Q: What does HSE give for ScSb3Te6 (R-3m)?
A: The calculated least direct gap is 1.10 eV.

Task: estimate the HSE result for corundum-type In2O3 (R-3c).
Answer: calculated least direct gap 2.74 eV
Experiment gives In2O3 (cubic, Ia-3) a band gap of 2.8 eV.